A (0001) slab of platinum gold telluride Pt₂AuTe₃ (space group P3̄m1) (5.1 Å thick film) was studied in r2SCAN, where its work function equals 5.11 eV.